Simulation summary

1. Al2In2NP3 [Cm]: PBE0 energy of mixing from In4NP3 and Al4NP3 in the Cm structure 52.97 meV/atom